Simulation summary

HSE06 predicts that an O vacancy near the interface of orthorhombic HfO2(100) on amorphous SiO2 (5.7 Å into the orthorhombic HfO2 from interface 2, at a site bonded to 3 Hf) (remark: one site in one model) has a spin-only total magnetic moment of the supercell, charge state 0 of 0.00 μB and a shortest Hf–Hf internuclear distance across the vacancy with defect charge q = 0 of 3.40 Å.
HSE06 predicts that the C interstitial near the SiO$_{2}$/4H-SiC(11$\bar{2}$0) interface (0.7 Å from interface 2 inside 4H-SiC, 1 C + 3 Si bonds in charge state +2, 1 C + 3 Si in charge state -2) (remark: one site in one model; its depth differs with its charge) has a spin-only total magnetic moment of the supercell, charge state +1 of 1 μB, a nearest-neighbor distance of the C atom, to C, charge state +1 of 1.442 Å, a partial charge of the carbon atom from intrinsic atomic orbitals, charge state +1 of -0.72 e and a largest local magnetic moment by Hirshfeld analysis, on C, charge state +1 of 0.49 μB.
HSE06 gives V_O with added S near the a-SiO$_{2}$/a-InGaZnO$_{4}$ interface (z = 1.6 Å into amorphous SiO$_{2}$, with z = 0 at interface 1) (remark: one site in one model) a spin-only total magnetic moment of the supercell, charge state +2 of 0.00 μB, a length of the shortest bond formed by the S atom, with O, charge state +2 of 1.660 Å and a partial charge of the sulfur atom from intrinsic atomic orbitals, charge state +2 of 0.33 e.
HSE06 gives N_O near the a-HfO$_{2}$/a-InGaZn$_{4}$O$_{7}$ interface (distance to interface 2 = 1.9 Å, in a-InGaZn$_{4}$O$_{7}$, nearest neighbors 1 × Ga, 1 × In, 2 × Zn) (remark: one site in one model) a spin-only total magnetic moment of the supercell, charge state -1 of 0.00 μB, a length of the shortest bond formed by the N atom, with Ga, charge state -1 of 1.877 Å and a partial charge of the nitrogen atom from intrinsic atomic orbitals, charge state -1 of -1.27 e.